First-principles data

Within GGA-PBEsol, the neutral Co(B) defect (9-fold site) in monoclinic Co4B3 (#15) (42-site supercell, μ_B at the B-rich limit) is found to have a defect formation energy of 4.1 eV.